First-principles data

With rev-vdW-DF2, we obtain for In(Sn) in a sheet of SnSeTe (1 in 8) (remark: doubtful) a vacuum work function of 5.54 eV.

With optB88-vdW, we obtain for a slab cut parallel to the (110) plane of Rh₈Pt (about 11 Å thick ({100} on the underlying cubic axes)) a vacuum work function of 5.48 eV.

Calculations on neutral V(Pb) (site 1 of 5) in Pb₅SnS₄Se₂ (Pm, monoclinic) (24-atom cell) with r²SCAN (remark: doubtful: the cells may differ in a second way, such as a distortion that only some of them made, so their differences needn't come from the stated change) yield a largest atomic shift in the host crystal of 0.562 Å.

Calculations on BaAgSn (P2₁3, cubic) with SevenNet-0 (machine-learned potential) yield a formation energy of -0.49 eV per atom.

With GAM, we obtain for AmCl₃ (P6₃/m, hexagonal) a net magnetization of 1.50 Bohr magnetons per atom.

With r²SCAN, we obtain for a (110)-oriented Li₂CaBr₄ surface (C2/m, monoclinic) (8.1 Å film) a computed bandgap energy of 5.16 eV.

With HISS, we obtain for a (110)-oriented Pd₈Cu surface (I4/mmm, tetragonal) (17.3 Å film) a vacuum work function of 5.11 eV.

Calculations on a (001)-oriented Pt₂Cu surface (Pnma, orthorhombic) (12.2 Å film) with r²SCAN yield a density of states within about 0.2 eV of the Fermi energy of 0.905 states/eV per atom.

Calculations on P substituting for O in MoOCl4 (I4) (1 in 4) with r2SCAN+D3(BJ) yield a substitution energy E_sub of 4.91 eV.

Calculations on a slab cut parallel to the (101) plane of ScAgAs₂ (about 11 Å thick (on the ordered crystal's own axes), with Pd for the outermost Ag) with HSE yield a vacuum work function of 3.79 eV.

With MACE-MPA-0+D3(BJ) (machine-learned potential), we obtain for B(Ga) in In₃Ga₂AlSb₆ (P-4m2, tetragonal) (1 in 4) a substitution energy E_sub of 1.70 eV.

With HISS+SOC, we obtain for PtCu₂Al₂ (P3m1, trigonal) a computed bandgap energy of 0.00 eV.